Crystal; Space group; System; Theory; Remark; Result
LaTaSi3; P6_3/mmc; -; v2-sregTM; -; density of states within about 0.2 eV of the Fermi energy 0.441 states/eV per atom
Zr3PbO8; I-42m; -; SevenNet-l3i5 (machine-learned potential); -; volume per atom 12.1 Å3/atom
magnesium orthogermanate; Imma; +1% uniaxial strain along [001]; PET-OMat-S (machine-learned potential); -; lowest optical-branch frequency at the BZ center (negative for an imaginary mode) 159.0 cm^-1
cubic perovskite rubidium magnesium chloride; -; -1% biaxial strain in the (110) plane; PBEsol+D3; -; computed E_g^dir 4.766 eV
Ti2RhPtGa2; P-6m2; +2.4% biaxial strain in the (0001) plane, other dimensions held; HSE06; without LO-TO splitting; highest optical phonon frequency at Γ 292 cm^-1
Mg2ZnO3; C2/m; -; HSE06; -; computed E_g^dir 5.327 eV
Ti3Cu; Pm-3n; -; OFR2; doubtful: it includes the strain energy of another functional's geometry; formation energy per atom -0.05 eV per atom
Ga3AlAsN3; Pm; -; TM; -; density of states within about 0.2 eV of the Fermi energy 0.080 states/eV per atom
AgPt2Zn2Ga2; R-3m; -; HSE06; -; density of states within about 0.2 eV of the Fermi energy 0.240 states/eV per atom
GaAl3PNAs2; Cm; -; SCAN+rVV10; -; volume per atom 18.4 Å3/atom
Cu2ZnICl3; Cm; -; PBEsol; -; "average electronic part of the relative permittivity 4.586; orientationally averaged refractive index in the long-wavelength limit 2.141"
Nb5VCN5; P3m1; -; PET-OMat-S (machine-learned potential); -; lowest optical-branch frequency at the BZ center (negative for an imaginary mode) 85.14 cm^-1
SnPtS2Se2; P-3m1; -; rVV10; without LO-TO splitting; highest optical phonon frequency at Γ 302 cm^-1
Ba3OTe2; P-3m1; -; HSE06; -; computed E_g^dir 2.475 eV
strontium zinc oxide; R-3m; -; rigid-ion Morse (force field); "doubtful: it relaxed to a cell whose proportions differ from the given one's by over 8%; without LO-TO splitting"; highest optical phonon frequency at Γ 792 cm^-1
TaNbGaB; Cm; -; r2SCAN; -; "density of states within about 0.4 eV of the Fermi energy 0.323 states/eV per atom; largest normal-mode wavenumber at the simulation cell's Brillouin-zone center 713.1 cm^-1; alloy formation enthalpy from the R3m parent compounds Ta2GaB and Nb2GaB -1.048 meV per atom"